DFT results

formula & system & theory & remark & degree of diffuse electron scattering, 1 - p (0 when purely specular) & one surface's contribution to (ρ − ρ$_{0}$)d in a thick film [μΩ cm nm] & diffuse scattering cross-section per defect, σ$_{diff}$ [Å²] & added resistivity × thickness versus the clean surface, scaled to one defect per nm² [μΩ cm nm] \\
\hline
Ti adatom on hcp Ru(0001), one per simulation cell & 101 Å² surface cell & PBEsol + Boltzmann transport & the same calculation in r2SCAN missed its lab check & 0.437 & 3.14 & 40.8 & 2.93 \\